DFT results

Within PBE+U, VO2 [Pca21] is found to have a highest magnetic moment on any atom of 0.84 μ_B, a μ_0M_s of 0.39 T and an energy advantage of parallel spin alignment over the best alternative arrangement of 17 meV per magnetic atom.